DFT results

Calculations on a Zn atom (bonded to 4 O; 3.96 Å from the defect) (the lower in coupling of 2 such) at an O vacancy (charge +2; the missing O was bonded to 1 Ga and 3 Zn; nearest metals Zn at 2.3 Å, Zn at 2.4 Å, Zn at 2.5 Å, Ga at 3.1 Å and Zn at 3.4 Å) in gallium zinc oxide (amorphous, 1 Ga per 5 Zn) with LAK on r²SCAN geometries (remark: such values missed their lab check; a learned potential made the glass; includes a lasting rearrangement of the glass) yield a ⁶⁷Zn NMR quadrupolar coupling parameter C_Q of 18.7 MHz.